Calculations on the point defect Co_B in zinc blende BN (q = +1, S = 1/2, approximate Cs symmetry) with PBEsol on HSE06 geometries yield a N↑ − N↓ summed over all B atoms of 0.05 electrons, a N↑ − N↓ summed over all Co atoms of 0.64 electrons and a N↑ − N↓ summed over all N atoms of 0.31 electrons.